Simulation summary

Q: What does PBEsol on r²SCAN+rVV10 geometries give for a free-standing (011) film of 8 cation layers cut from polar orthorhombic (Pca21) HfO2 (polar axis c, with 1 × (O replaced by N on the positive face and O replaced by F on the negative face) per 37 Å² cell) (remark: not checked against measurements; rough, as the bare film leaves this phase)?
A: The energy change from the bare film (per pair of charges put on the faces, taking up HF and NH3 and giving off H2O, negative if favorable) is 1.701 eV.

Q: What does LDA on r²SCAN+rVV10 geometries give for a freestanding (111)-oriented Hf₀.₅Zr₀.₅O₂ thin film 5 cation layers thick, cut from the ferroelectric orthorhombic Pca2_1 phase (polar axis: c, ordering: alternate Hf and Zr planes, adsorbate loading per face: 2 H₂O per 45 Å²) (remark: the same calculation in r2SCAN+rVV10 missed its lab check; includes the effect of the field from its faces' net charge)?
A: The energy change from the bare film (per H2O taken up, negative if favorable) is -1.823 eV.

Task: estimate the PBEsol on r²SCAN+rVV10 geometries result for a freestanding (011)-oriented ZrO₂ thin film 8 cation layers thick, cut from the ferroelectric orthorhombic Pca2_1 phase (polar axis: c, biaxial strain: +1.5%, adsorbates per 39 Å² cell: 1 OH⁻ (positive face) + 1 H⁺ (negative face)) (remark: not checked against measurements; rough, as the bare film leaves this phase).
Answer: energy change from the bare film (per pair of charges put on the faces, taking up H2O, negative if favorable) -0.660 eV